{"formula": "(100)-oriented monoclinic Al₂YN₃ surface", "sg": "#11", "case": "16.7 Å film", "xc": "AM05", "remark": "doubtful: it includes the strain energy of another functional's geometry", "surface energy per unit area [J m-2]": 3.2}
{"formula": "(100)-oriented tetragonal NiCo₂Fe surface", "sg": "#119", "case": "5.2 Å film", "xc": "PBEsol", "surface energy per unit area [J m-2]": 2.9}
{"formula": "fergusonite YNbO4", "sg": "C2/c", "case": "(110) surface, 9.5 Å film", "xc": "PET-MAD-S 1.6 (machine-learned potential)", "surface energy per unit area [J m-2]": 1.3}
{"formula": "(100)-oriented orthorhombic Pt₂GeSi surface", "sg": "#31", "case": "3.6 Å film", "xc": "PET-OMAD-S (machine-learned potential)", "surface energy per unit area [J m-2]": 1.2}
{"formula": "HfTiN2", "sg": "P4/mmm", "case": "(110) surface, 4.3 Å film", "xc": "LDA", "surface energy per unit area [J m-2]": 1.8}
{"formula": "(110)-oriented rocksalt CaTe surface", "sg": "#225", "case": "20.0 Å film", "xc": "PBE", "remark": "doubtful: it includes the strain energy of another functional's geometry", "surface energy per unit area [J m-2]": 0.6}
{"formula": "rock-salt MnO", "sg": "Fm-3m", "case": "(001) surface, 4.3 Å film", "xc": "optB88-vdW", "remark": "not the ground state", "surface energy per unit area [J m-2]": 0.9}
{"formula": "(010)-oriented orthorhombic ZnMgO₂ surface", "sg": "#65", "case": "7.7 Å film", "xc": "LDA", "surface energy per unit area [J m-2]": 3.5}
{"formula": "ZrMoN2", "sg": "P-6m2", "case": "(11-20) surface, 7.5 Å film", "xc": "PBE", "remark": "doubtful: it includes the strain energy of another functional's geometry", "surface energy per unit area [J m-2]": 1.5}
{"formula": "(001)-oriented orthorhombic CuCo₄ surface", "sg": "#71", "case": "12.2 Å film", "xc": "r2SCAN", "remark": "doubtful: it includes the strain energy of another functional's geometry", "surface energy per unit area [J m-2]": 2.7}
{"formula": "(010)-oriented monoclinic NbTaC₂ surface", "sg": "#12", "case": "6.3 Å film", "xc": "r2SCAN", "remark": "doubtful: it includes the strain energy of another functional's geometry", "surface energy per unit area [J m-2]": 3.4}
{"formula": "H2Cd2O2BrCl", "sg": "P3m1", "case": "(11-20) surface, 9.2 Å film", "xc": "PBEsol", "surface energy per unit area [J m-2]": 0.4}
{"formula": "(100)-oriented orthorhombic SnZnN₂ surface", "sg": "#29", "case": "8.9 Å film", "xc": "r2SCAN", "remark": "doubtful: it includes the strain energy of another functional's geometry", "surface energy per unit area [J m-2]": 1.3}
{"formula": "(010)-oriented monoclinic RbBSe₃ surface", "sg": "#14", "case": "6.1 Å film", "xc": "PBE", "remark": "doubtful: it includes the strain energy of another functional's geometry", "surface energy per unit area [J m-2]": 0.1}
{"formula": "wurtzite InSb", "sg": "P63mc", "case": "(10-10) surface, 8.1 Å film", "xc": "PBE", "surface energy per unit area [J m-2]": 0.3}
{"formula": "(010)-oriented marcasite FeTe₂ surface", "sg": "#58", "case": "9.2 Å film", "xc": "PBE", "remark": "doubtful: it includes the strain energy of another functional's geometry", "surface energy per unit area [J m-2]": 0.9}